Computed values

In the lab, unstrained Mo (Im-3m) shows a band gap of 0 eV (a metal, no gap).
Q: What does HSE give for Mo (space group Im-3m) (+0.5% uniaxial strain along [110])?
A: The theoretical Eg is 0.00 eV.

Q: What does optB88-vdW give for In2Ga4AlP7 (space group Imm2) (remark: doubtful: it includes the strain energy of another functional's geometry)?
A: The formation energy per atom is -0.40 eV per atom.

Task: estimate the SevenNet-0 (machine-learned potential) result for Ta6O (space group C2/m) (+2.4% biaxial strain in the (001) plane).
Answer: mean atomic volume 16.9 Å³/atom

Task: estimate the LDA result for tetragonal rubidium sodium selenide RbNaSe (space group P4/nmm).
Answer: average electron effective mass 0.22 m_0